DFT results

tetragonal W3FeCo4 (space group I4/mmm), lattice parameters set to Cr3FeCo4 values; r²SCAN (remark: doubtful: this method may have relaxed the cell to another structure than the given one); total magnetic moment per atom: 0.0 μB/atom
rhombohedral TiNbCo4 (space group R3m); r²SCAN (remark: doubtful); total magnetic moment per atom: 0.9 μB/atom
Mn2HfMoO8 (space group Cmmm); PBEsol+SOC; total magnetic moment per atom: 0.4 μB/atom
monoclinic Cs4IrS4 (space group C2/m); optB88-vdW (remark: not the ground state); total magnetic moment per atom: 0.3 μB/atom
MnSe (space group P-3m1); LDA (VWN) (remark: not the ground state); total magnetic moment per atom: 1.1 μB/atom
RuAgF6 (space group P-31c); r2SCAN+D3(BJ); total magnetic moment per atom: 0.4 μB/atom
GdO2 (space group C2/m); r²SCAN; total magnetic moment per atom: 2.3 μB/atom
orthorhombic ErSeI (space group Pmmn), +1% (001) biaxial strain, out-of-plane dimension fixed; HSE06+D3(BJ) (remark: not the ground state); total magnetic moment per atom: 1.0 μB/atom